Computed values

pristine GaN(10-10), surface N atom (bonded to 3 Ga, and to C of the adsorbate; 0.3 Å below the adsorbate-free surface's top heavy atom) beside intact adsorbed CO2, θ = 1.01 nm⁻² / HSE06 ΔSCF on r2SCAN+rVV10 geometries (remark: its lab check passed, but had no case like this) / N 1s binding energy (referenced to the vacuum level of the adsorbate-free surface, calibrated to one measured line): 402.74 eV / N 1s CLS relative to the substrate component: 0.95 eV
silicon diffusion along the CSL heterointerface of Cu(111) and N-terminated TaN(0001) in the WC structure, 4:3 surface unit cells, twist angle 30°, in-plane strain in TaN of -0.6% and -0.6% / r2SCAN meta-GGA (remark: this method missed its lab check; an idealized interface) / segregation energy from the Cu lattice interior, most stable bulk site as reference (negative = stable segregation): -0.49 eV
a single Mg adatom on bare NiSi(010), in the setting Pnma, whose b is the shortest axis / rev-vdW-DF2 (remark: the same calculation in r2SCAN+rVV10 missed its lab check on barriers; probably depends on the cell's size; the thin slab distorts; the surface is metastable, as it has a lower form) / activation energy for adatom hopping along the easiest direction: 0.513 eV / adatom migration barrier for hopping in the second most favorable direction: 0.881 eV
fully strained Al0.25Ga0.75N on (0001) GaN, Ga atom (bonded to 3 N at 1.96 to 2.00 Å; 1.9 Å from the defect's centre; 6.1 Å into the Al0.25Ga0.75N from the interface at the N face (000-1) of GaN) at an N vacancy (charge 0; spin moment 1 μB; 6.1 Å into the Al0.25Ga0.75N from the interface at the Ga face (0001) of GaN) in a stack / PBEsol ΔSCF on HSE06 geometries (remark: atoms' shifts narrowly missed their lab check; one small model of the interface; the alloy is an ordered stand-in; includes this model's interface dipole) / gallium 2p chemical shift excluding final-state screening, referred to the average photoemission line inside the GaN without the defect: 0.33 eV / contribution of final-state effects to the gallium 2p XPS peak shift from the mean position inside the GaN without the defect: -0.53 eV
In-Ga-Zn oxide (amorphous, 1:3:6 metal atomic ratio), O atom (bonded to 1 Ga and 2 Zn; 2.80 Å from the defect) at interstitial H (charge -1; as H on metal; nearest metals Zn at 1.7 Å, Zn at 1.8 Å, Zn at 1.9 Å, Zn at 2.4 Å and Ga at 3.1 Å) / r2SCAN meta-GGA (remark: such values missed their lab check; a learned potential made the glass; usually not the lowest form at this charge; includes a lasting rearrangement of the glass) / ¹⁷O quadrupole coupling C_Q (eQV_zz/h): 5.01 MHz / EFG asymmetry parameter η: 0.25
an O dangling bond (backed by one Si) near the interface of SiO2 on Si0.75Ge0.25(110) strained to Si, 5.7 Å into the amorphous SiO2 from interface 1, total charge 0, reaction: O-H + H′2 → O-H′ + HH′ / RPBE + transition-state theory with a kT/h prefactor (remark: one path at one site in one model; the same calculation in HSE06 missed its lab check) / common logarithm of the forward rate coefficient in s⁻¹, with zero-point correction, at 125 °C: -20.2 / common logarithm of the forward rate coefficient in s⁻¹, with zero-point correction, at 400 °C: -6.4 / common logarithm of the zero-point-corrected back-reaction rate in s⁻¹ at 125 °C: -20.2 / common logarithm of the zero-point-corrected back-reaction rate in s⁻¹ at 400 °C: -6.4
reaction Cu(Me-amd)* → Cu(CH3NC(CH3)NCH2)* + H* on Al-terminated θ-CuAl2(001) precovered with 15.7 Al per nm², 1.46 nm² cell, Me-amd: N,N'-dimethylacetamidinate / rev-vdW-DF2 (remark: this method missed its lab check on clean surfaces' barriers; the surface itself rearranges; the clean surface was searched harder than the layer; no saddle was found on the path; the clean surface's value is doubtful) / ΔE_max of the proposed path (covered − clean surface, gas-phase reference): 0.46 eV
SiO2 on the polar faces of GaN, N vacancy (charge +3; 1.3 Å into the GaN from the interface at the Ga face (0001) of GaN; nearest its centre are O at 0.2 Å, Ga at 1.8 Å and Ga at 2.0 Å) in a stack / PBEsol on HSE06 geometries (remark: atoms' shifts narrowly missed their lab check; one small model of the interface; includes a wider rearrangement of the stack; atoms move off their sites) / initial-state O 1s XPS shift produced by the defect at a single atomic site 0.2 Å from its center: 3.82 eV / initial-state Ga 2p XPS shift produced by the defect at a single atomic site 1.8 Å from its center: 1.78 eV / initial-state Ga 2p XPS shift produced by the defect at a single atomic site 2.0 Å from its center: 1.94 eV / initial-state Ga 2p XPS shift produced by the defect at a single atomic site 2.1 Å from its center: 1.42 eV / initial-state Ga 2p XPS shift produced by the defect at a single atomic site 2.2 Å from its center: 1.21 eV / initial-state O 1s XPS shift produced by the defect at a single atomic site 2.4 Å from its center: 1.23 eV
formation of NH2* and HF* from NH3* and F* on the silicon-terminated HfSi(210) surface (indexed with b < c < a) / rev-vdW-DF2 (remark: this method missed its lab check) / reaction barrier referenced to the separately adsorbed reactants: 1.84 eV
wurtzite ZnO(0001) slab between two NiAl(110) contacts held at equal potential, monodomain ferroelectric 8 cation layers thick, CsCl-type NiAl constrained to its in-plane lattice, abrupt interfaces / r2SCAN+rVV10 (remark: this method missed its lab check; carriers spilled into the film in r2SCAN+rVV10, so barriers and fields reflect a pinned band edge, not the interface; includes any change in the interface's bonding) / change in electron barrier height on polarisation reversal (pointing away from the electrode minus towards it): -1.11 eV / effective screening length λ_eff: -0.054 Å
Si(100)-(2×1), with one Br on each dimer atom, one impact of a neutral 25 eV F atom, incident along the normal, on a line that passes 0.93 Å from Br 2.1 Å above the top and 0.70 Å from Si at the top, slab at 0 K, depths below the host's highest atom, negative above it / r2SCAN molecular dynamics (remark: one trajectory, not a mean) / kinetic energy of the target slab 0.6 fs into the simulation: 0.00 eV / kinetic energy of the target slab 4.5 fs into the simulation: 0.00 eV / kinetic energy of the target slab 8.4 fs into the simulation: 0.00 eV / kinetic energy of the target slab 12.3 fs into the simulation: 0.01 eV / kinetic energy of the target slab 16.6 fs into the simulation: 0.88 eV / kinetic energy of the target slab 21.6 fs into the simulation: 4.55 eV
alpha-quartz SiO2 [P3221], C on Si's site next to F on O's site, net spin 0 μB at charge +1 and 1 μB at charge 0, in a metastable form at charge +1 / HISS (remark: it has rearranged away from the named sites; such values missed their lab check) / FWHM at 0 K of the luminescence from electron capture by a centre of charge +1: 0.62 eV / luminescence band width at 0 K for capture of a hole by the defect with charge 0: 1.01 eV
amorphous In-Ga-Zn oxide (In:Ga:Zn = 2:1:3), Zn atom (bonded to 4 O at 1.93 to 1.99 Å), defect-free, quenched sample 4 / LAK on r2SCAN geometries (remark: such values missed their lab check; a learned potential made the glass) / ⁶⁷Zn quadrupole coupling constant (C_Q): -10.0 MHz
HfB2 [P6/mmm, hexagonal], F in an interstitial position, most stable position, F coordination: 3 Hf + 8 B / r2SCAN meta-GGA / smallest ħω of the three localized F modes in a rigid host lattice: 39 meV / ħω_2 of F in the frozen host (ω_1 ≤ ω_2 ≤ ω_3): 78 meV / vibrational quantum hν of F in a rigid host (stiffest of three modes): 78 meV
short-circuited TiN(111)/Al0.67Sc0.33N(0001)/TiN(111) capacitor with a wurtzite film and Ti-terminated electrodes, 8 cation planes thick, ordered alloy with zigzag chains of the rarer cation, rock-salt TiN strained to fit the film, abrupt single-domain model, with Nb in place of the metal of the electrode's first plane at its top interface, at the top electrode / RPBE on r2SCAN+rVV10 geometries (remark: the same calculation in r2SCAN+rVV10 missed its lab check; the electrode is strained by up to 5.6%; includes any change in the interface's bonding) / change in electron barrier height on polarisation reversal (pointing away from the electrode minus towards it): -0.87 eV
amorphous indium zinc oxide with an atomic In:Zn ratio of 5:1, O atom (bonded to 4 In; 2.43 Å from the defect) at an O vacancy (charge +2; the missing O was bonded to 4 In; nearest metals In at 2.0 Å, In at 2.5 Å, In at 2.9 Å, In at 3.0 Å and Zn at 3.2 Å) / HSE06 on r2SCAN geometries (remark: such values missed their lab check; a learned potential made the glass; includes a lasting rearrangement of the glass) / ¹⁷O quadrupole coupling C_Q (eQV_zz/h): -3.22 MHz
amorphous indium gallium oxide with an atomic In:Ga ratio of 1:5, O atom (bonded to 1 In and 2 Ga; 2.27 Å from the defect) at an O vacancy holding two H (charge +2; as one H on metal and a hydroxyl; the missing O was bonded to 3 Ga; nearest metals Ga at 1.9 Å, Ga at 2.2 Å, Ga at 2.3 Å, In at 3.5 Å and Ga at 3.7 Å) / HSE06 on r2SCAN geometries (remark: such values missed their lab check; a learned potential made the glass) / ¹⁷O quadrupole coupling C_Q (eQV_zz/h): 5.88 MHz
the reactant complex of the gas-phase oxidative addition NbCp(CO)3 + CH3CH2I → Nb(C2H5)CpI(CO)3, singlet / PW6B95-D3(BJ)//ωB97X-D3(BJ) (remark: not checked against measurements) / enthalpy relative to the separated reactants at 298 K: -107.4 kJ mol⁻¹
Ge, substitutional Au atom, at the measured lattice, charge 0, spin 1/2, about Cs symmetry, nucleus: Au with 4 Ge at 2.42 to 2.48 Å, part of the defect, 2.48 Å from the atom with the most spin / PBEsol on HSE06 geometries (remark: transition-metal guests' couplings missed their lab check; sensitive to the k-mesh; rough, as it's sensitive to the k-mesh; the orbital term is left out, and may be large) / ¹⁹⁷Au isotropic hyperfine coupling constant: -8.62 MHz / ¹⁹⁷Au hyperfine anisotropy parameter (A_∥ − a_iso)/2: 9.62 MHz
amorphous In-Ga-Zn oxide (In:Ga:Zn = 2:1:2), Zn atom (neighbours O at 1.88, 1.92, 2.00 and 2.06 Å; nearest metal Zn at 3.00 Å; 3.07 Å from the defect) at interstitial H (charge +1; as a hydroxyl; nearest metals Zn at 2.3 Å, Ga at 2.5 Å, Zn at 2.5 Å, In at 2.7 Å and Ga at 2.9 Å) / LAK on r2SCAN geometries (remark: such values missed their lab check; a learned potential made the glass) / ⁶⁷Zn quadrupole coupling constant (C_Q): -24.8 MHz / EFG asymmetry parameter η: 0.71
amorphous indium zinc oxide with an atomic In:Zn ratio of 1:3, In atom (bonded to 6 O; 3.49 Å from the defect) at interstitial H (charge -1; as H on metal; nearest metals Zn at 1.7 Å, Zn at 1.8 Å, Zn at 2.4 Å, Zn at 3.0 Å and Zn at 3.3 Å) / HSE06 on r2SCAN geometries (remark: such values missed their lab check, which had only other elements; a learned potential made the glass; it may ionize in a larger cell; usually not the lowest form at this charge; the sign means little, as η is near 1) / indium-115 quadrupolar coupling C_Q: 353 MHz
AlN, vacancy–Si complex (V_N–Si_Al), μ_tot(q = +1) = 1 μB, μ_tot(q = 0) = 0 μB / DD-r2SCAN (remark: such values missed their lab check) / Franck–Condon shift d_FC in charge state +1, from the geometry of charge state 0: 0.83 eV / Huang–Rhys factor S for relaxation in charge state +1 from the geometry of charge state 0: 14 / effective vibrational energy ħΩ of the charge +1 state along the +1/0 configuration coordinate: 50 meV / Franck–Condon shift d_FC in charge state 0, from the geometry of charge state +1: 0.80 eV / Huang–Rhys factor S for relaxation in charge state 0 from the geometry of charge state +1: 13 / effective vibrational energy ħΩ of the charge 0 state along the +1/0 configuration coordinate: 52 meV
MgO [Fm-3m], F on O's site next to a vacancy of Mg, charge +1, spin 1, about Cs symmetry, nucleus: O with 5 Mg at 2.13 to 2.24 Å, 2.96 Å from the atom with the most spin / HSE06 hybrid DFT (remark: HSE06, which gave the structure, may spread the hole too far) / p-orbital spin population in the atom's PAW sphere: 0.594 electrons
Ta2AlC [P6_3/mmc, hexagonal], Cd in an interstitial position / optB86b-vdW on r2SCAN geometries (remark: not checked against measurements; it pushes an atom of Al off its site) / dissolution energy of Cd, referenced to bulk Cd: 3.02 eV